Calculated properties

AgBPt2 [P63/mmc] / DFT-r2SCAN / calculated density 15.22 g/cm3 / energy above the convex hull of competing phases 59 meV atom⁻¹ / cohesive energy 5.26 eV per atom / electronic density of states at the Fermi level N(E_F) 0.54 per eV per atom
C2TaZr(100) surface [I41/amd] / DFT-r2SCAN / electron work function 3.24 eV
NiO3Pd [P21/c] / DFT-r2SCAN / calculated density 7.21 g/cm3 / energy above the convex hull of competing phases 28 meV atom⁻¹ / cohesive energy 4.23 eV per atom
Au3La7 [P63mc] / DFT-r2SCAN / calculated density 7.99 g/cm3 / energy above the convex hull of competing phases 0 meV atom⁻¹ / cohesive energy 4.34 eV per atom / electronic density of states at the Fermi level N(E_F) 0.99 per eV per atom